Calculated properties

| formula | space group | functional | result |
|---|---|---|---|
| tetragonal MnRhCu₂ | P4/mmm | DFT (r2SCAN) | absorption of a small sphere in water (400 to 700 nm) 12 μm²/μm³; absorption of a small sphere in water (700 to 1350 nm) 4.1 μm²/μm³ |
| Mn2Fe5SiB2 | P4/mbm | DFT (r2SCAN) | states at the Fermi level 0.33 per eV per atom |
| cubic Rb₂LiPuCl₆ | Fm3̄m | r²SCAN+U | quadrupole coupling size (Li) 0.014 MHz; highest NQR line (Li) 0.007 MHz; field gradient Vzz (Cl) 3.63 ×10²¹ V/m²; field gradient's asymmetry (Cl) 0.05; quadrupole coupling size (Cl) 7.16 MHz; highest NQR line (Cl) 3.58 MHz |
| orthorhombic GdSeCl | Pmmn | r²SCAN+rVV10 | largest spin moment within a sphere 6.96 μB |
| orthorhombic Pt₂TiSn | Cmcm | DFT (r2SCAN) | absorption of a small sphere in water (400 to 700 nm) 11 μm²/μm³; absorption of a small sphere in water (700 to 1350 nm) 4.2 μm²/μm³ |
| C17H14FeO3 | P-1 | r²SCAN+rVV10 | hole mass (at 10° from [111]) 10 m_e; hole mass (at 15° from [01−1]) 21 m_e |
| cubic Cs₂AgCeBr₆ | Fm3̄m | r²SCAN+U | magnetisation 0.031 T |
| monoclinic V₂MoTe₆ | C2/m | r²SCAN+rVV10 | states at the Fermi level per eV per atom of its element (V 3d) 0.31; states at the Fermi level per eV per atom of its element (Mo 4d) 0.35; states at the Fermi level per eV per atom of its element (Te 5s) 0.002; states at the Fermi level per eV per atom of its element (Te 5p) 0.10 |
| orthorhombic NaTl₂CuTe₂ | Ibam | r²SCAN+rVV10 | formation energy -0.40 eV per atom |
| TiTaMnRu | F-43m | DFT (r2SCAN) | absorption of a small sphere in water (400 to 700 nm) 6.4 μm²/μm³; absorption of a small sphere in water (700 to 1350 nm) 2.1 μm²/μm³ |
| orthorhombic MnAg₅Au₆ | Immm | DFT (r2SCAN) | field gradient Vzz (Mn) -1.42 ×10²¹ V/m²; field gradient's asymmetry (Mn) 0.33; quadrupole coupling size (Mn) 11.3 MHz; highest NQR line (Mn) 3.33 MHz |
| triclinic NaFeTiTe₃ | P1̄ | DFT (r2SCAN) | nearest neighbours (Fe–Fe) 2.49 Å; nearest neighbours (Fe–Te) 2.57 Å; nearest neighbours (Ti–Te) 2.74 Å; nearest neighbours (Na–Te) 3.18 Å |
| monoclinic Ba₄CePu₃O₁₂ | Cm | r²SCAN+U | electrons per atom (filled shells, Ba 5p) 5.9; band centre from the valence band top (filled shells, Ba 5p) -12.33 eV; electrons per atom (filled shells, Ce 5d) 1.5; band centre from the valence band top (filled shells, Ce 5d) -3.65 eV; electrons per atom (filled shells, Ce 4f) 0.9; band centre from the valence band top (filled shells, Ce 4f) -2.34 eV |
| monoclinic Rb₅Pu₂F₁₂ | C2/m | r²SCAN+U | electrons per atom (filled shells, Rb 4p) 6.0; band centre from the Fermi level (filled shells, Rb 4p) -11.07 eV; electrons per atom (filled shells, Pu 6d) 1.1; band centre from the Fermi level (filled shells, Pu 6d) -5.88 eV; electrons per atom (filled shells, Pu 5f) 4.8; band centre from the Fermi level (filled shells, Pu 5f) -2.21 eV |
| tetragonal Mg₂Ir₃PtSi₄ | P4̄m2 | DFT (r2SCAN) | unscreened plasma energy of free electrons 4.16 eV; least unscreened plasma energy over polarisations 2.90 eV; lowest plasmon 20.50 eV; plasmonic quality −ε1/ε2 at 633 nm 0.18; sunlight absorbed by an opaque piece 39 %; daylight through a 10 nm film 23 % |
| orthorhombic LiSr₂PtN₂ | Pmmm | DFT (r2SCAN) | colour CIELAB (L*) 62; colour CIELAB (a*) 8; colour CIELAB (b*) 3; colour CIELAB (C*) 8 |